compound, space group, system, theory, remark, result
InRhIrTi, "I4̄m2, no. 119", "(001)-plane biaxial strain: +1%, cell clamped out of plane", PET-OMAD-S (machine-learned potential), without LO-TO splitting, top optical phonon 225 cm-1
AcLaLi₄K₂As₄, "C2/m, no. 12", (001) plane strained biaxially by -0.5%, PET-OMat-S+D3(BJ) (machine-learned potential), -, volume 23.4 Å³/atom
In₂Ca₂S₅, "P3̄m1, no. 164", (0001) plane strained biaxially by -1.6%, rVV10, -, calculated smallest direct gap 0.576 eV
AlCo₂Sc₂, "Immm, no. 71", -, HSE, -, density of states within about 0.2 eV of the Fermi level 0.373 states/eV per atom; shear modulus (Hill average) 36.27 GPa; Young's modulus (Hill average) 99.28 GPa; Poisson's ratio (Hill average) 0.368; longitudinal speed of sound in a polycrystal 5.889 km/s; transverse speed of sound in a polycrystal 2.687 km/s